1. half-Heusler BiNiY in F-43m, cubic: r2SCAN orientationally averaged static dielectric constant ε(0) 22.5, average polar phonon energy 24 meV, average phonon energy ⟨ħω⟩ 17 meV